DFT results

1. GaSe, 2D sheet: PBE electron affinity 4.00 eV
2. GeS, 2D sheet: PBE+SOC (remark: doubtful: it relaxed to a cell whose proportions differ from the given one's by over 8%) electron affinity 3.37 eV
3. HfSe2, 2D sheet, uniaxial strain of +1.6% in the sheet plane, transverse to the shortest primitive vector: LDA electron affinity 5.24 eV
4. AlCl3, 2D sheet: r2SCAN electron affinity 1.93 eV
5. HfSn2Se6, 2D sheet: PBEsol electron affinity 5.77 eV
6. Bi2Te3, 2D sheet: PBEsol electron affinity 4.21 eV
7. ordered In0.5Ga0.5Se, 2D sheet: r2SCAN electron affinity 4.09 eV
8. WS2, sheet, -0.5% uniaxial strain along a shortest lattice vector: r2SCAN electron affinity 3.99 eV
9. HfSTe, 2D sheet, in-plane ε_xx = ε_yy = +3.6%: PBEsol (remark: doubtful) electron affinity 4.55 eV
10. P, 2D sheet: PBEsol electron affinity 4.26 eV
11. SnCl2, 2D sheet: HSE06@PBE electron affinity 4.15 eV
12. GaS, 2D sheet, uniaxially strained by -0.8% along a shortest lattice vector: SCAN electron affinity 3.51 eV
13. BiSbTe3, sheet, +0.75% biaxial strain in its plane: PBE electron affinity 4.41 eV
14. BiSb5Se9, 2D sheet, uniaxially strained in-plane by +2.4%, normal to a shortest lattice vector, remaining dimensions unchanged: HSE06@PBE electron affinity 4.84 eV
15. ordered MoS0.5Se1.5, 2D sheet: r2SCAN (remark: doubtful) electron affinity 3.78 eV
16. WMoO6, sheet: r2SCAN (remark: doubtful) electron affinity 6.87 eV